First-principles data

WMo3Ru4 (P-6m2), (11-20) surface, 5.5 Å film
functional: PET-OMAD-S (machine-learned potential)
surface energy: 2.94 J m-2

Sr2PtPd3 (R-3m), platinum-site zinc, 1 in 4
functional: hybrid DFT (HSE06)
density of states within about 0.4 eV of the Fermi energy: 0.325 states/eV per atom

ordered La2Te0.75S2.25 (C2)
functional: PET-OMat-S+D3(BJ) (machine-learned potential)
isotropic shear modulus μ (Hill approximation): 16.71 GPa
polycrystalline Young's modulus (Hill): 43.70 GPa
ω_max(Γ) of the simulation cell: 297.4 1/cm
mixing enthalpy with respect to Fddd La2Te3 and Fddd La2S3: 1.023 meV atom⁻¹
ν (Hill average): 0.308
longitudinal sound velocity vl (polycrystalline): 3.615 km/s

KSnF3 (R-3)
functional: DFT (PBEsol)
C13: 7.25 GPa
C33: 27.75 GPa
C44: 8.57 GPa
ν (Hill average): 0.309
longitudinal sound velocity vl (polycrystalline): 2.756 km/s
shear sound speed (polycrystalline): 1.450 km/s

Li4Tl2ICl5 (I-42m)
functional: hybrid DFT (HSE06)
isotropic shear modulus μ (Hill approximation): 7.14 GPa
polycrystalline Young's modulus (Hill): 18.97 GPa
mixing enthalpy with respect to P-4m2 Li2TlI3 and P-4m2 Li2TlCl3: 27.73 meV atom⁻¹
ν (Hill average): 0.329
longitudinal sound velocity vl (polycrystalline): 2.646 km/s
shear sound speed (polycrystalline): 1.336 km/s

Ti2TaMo3, film, in (110) orientation,, about 9 Å thick, with Zr for the outermost Ti
functional: DFT (r2SCAN)
computed Eg: 0.00 eV

SrCuSeF (P4/nmm), (100) surface, 8.0 Å film
functional: DFT (PBEsol)
electron affinity: 2.54 eV

(100) Ag2H2F5 surface (Immm), 5.3 Å film
functional: DFT-LDA
remark: doubtful: it includes the strain energy of another functional's geometry
surface energy: 0.49 J m-2

Li4CdN2 (C2/m)
functional: DFT (PBEsol)
median optical excitation energy: 3.589 eV

(100) Ta2SnSe4 surface (Imm2), 5.1 Å film
functional: DFT (r2SCAN)
surface energy: 0.74 J m-2

(001) Ba3Ca4 surface (I4/mmm), 15.5 Å film
functional: DFT (r2SCAN)
surface energy: 0.31 J m-2

(11-20) FrKCl2 surface (R-3m), 11.7 Å film
functional: HSE12s+SOC
computed Eg^dir: 5.165 eV

TaMo3Si2Ge6 (Pm), neutral molybdenum vacancy (next to 7 Ge and 2 Si), 24-atom cell, from the pure elements
functional: hybrid DFT (HSE06)
remark: doubtful: it includes the strain energy of another functional's geometry
energy of formation: 3.29 eV

Ge2SnSiO8 (P-1)
functional: DFT (r2SCAN)
V/N: 9.6 Å3/atom

ordered InSe0.75S0.25 (P2/m), two-dimensional crystal, 2 layers
functional: HSE06+D3
electron effective mass: 0.19 m0

(11-20) TiCo2Al2 surface (R3m), 5.5 Å film
functional: DFT (PBEsol)
remark: doubtful: the cells may differ in a second way, such as a distortion that only some of them made, so their differences needn't come from the stated change
total magnetic moment per atom: 0.15 μ_B/atom